{"compound": "HgI2", "system": "Cd substituting for Hg in a sheet, 1 in 8", "method": "r²SCAN", "a-axis length [Å]": 8.936, "thickness d from the bottommost to the topmost atom [Å]": 6.634, "mean distance between the dopant and its 4 nearest neighbours [Å]": 2.813, "areal strain based on area per atom [%]": -0.052}
{"compound": "Au6AgIn2Sb", "space_group": "Cm", "method": "r²SCAN", "a-axis length [Å]": 13.94, "unit-cell parameter b [Å]": 4.523, "lattice parameter c [Å]": 8.061}
{"compound": "Mg2BiO4", "space_group": "I41/amd, No. 141", "method": "r²SCAN", "a-axis length [Å]": 6.246, "lattice parameter c [Å]": 8.834}
{"compound": "anhydrite III (calcium sulfate)", "space_group": "P6422, No. 181", "system": "Ta incorporated on the S sublattice, 1 of 6 replaced", "method": "r²SCAN", "a-axis length [Å]": 7.042, "lattice parameter c [Å]": 6.486, "mean distance between the dopant and its 4 nearest neighbours [Å]": 1.837, "lattice volume change on a per-atom basis [%]": 5.246}
{"compound": "Y2ScAlO6", "space_group": "P21/c, No. 14", "system": "La incorporated on the Y sublattice, 1 of 8 replaced", "method": "HSE06", "a-axis length [Å]": 5.318, "unit-cell parameter b [Å]": 5.542, "lattice parameter c [Å]": 9.294, "mean distance between the dopant and its 8 nearest neighbours [Å]": 2.532, "lattice volume change on a per-atom basis [%]": 1.181}
{"compound": "Nb5WC3", "space_group": "P3m1, No. 156", "system": "Cr incorporated on the W sublattice, 1 of 4 replaced", "method": "r²SCAN", "a-axis length [Å]": 3.113, "lattice parameter c [Å]": 14.71, "mean distance between the dopant and its 3 nearest neighbours [Å]": 2.043, "lattice volume change on a per-atom basis [%]": -0.655}
{"compound": "Ca2HfIr3", "space_group": "P63/mmc, No. 194", "system": "W incorporated on the Hf sublattice, doped with 16.7% tungsten", "method": "r²SCAN", "a-axis length [Å]": 5.692, "lattice parameter c [Å]": 8.126, "mean distance between the dopant and its 6 nearest neighbours [Å]": 2.589, "lattice volume change on a per-atom basis [%]": -0.982}
{"compound": "anti-Th3P4-type Y4Sb3", "system": "Si incorporated on the Sb sublattice, 1 of 12 replaced", "method": "r²SCAN", "a-axis length [Å]": 9.173, "mean distance between the dopant and its 8 nearest neighbours [Å]": 3.064, "lattice volume change on a per-atom basis [%]": -0.986}
{"compound": "Au2Ag3", "space_group": "R-3m, No. 166", "method": "r²SCAN", "a-axis length [Å]": 2.916, "lattice parameter c [Å]": 35.37, "density [g/cc]": 13.73, "mean nearest-neighbour distance [Å]": 2.888, "shortest interatomic distance d_min [Å]": 2.874}
{"compound": "NiZnAs", "space_group": "F-43m, No. 216", "system": "Mg incorporated on the Zn sublattice, 1 of 8 replaced", "method": "r²SCAN", "a-axis length [Å]": 5.627, "mean distance between the dopant and its 4 nearest neighbours [Å]": 2.497, "lattice volume change on a per-atom basis [%]": 0.754}
{"compound": "LiZnCl3", "system": "atomically thin sheet", "method": "r²SCAN", "a-axis length [Å]": 3.673, "unit-cell parameter b [Å]": 6.160, "thickness d from the bottommost to the topmost atom [Å]": 7.640}
{"compound": "K2CdTiO4", "space_group": "I-4, No. 82", "system": "Hf incorporated on the Ti sublattice, 1 of 4 replaced", "method": "r²SCAN", "a-axis length [Å]": 5.924, "mean distance between the dopant and its 4 nearest neighbours [Å]": 1.947, "lattice volume change on a per-atom basis [%]": 1.852}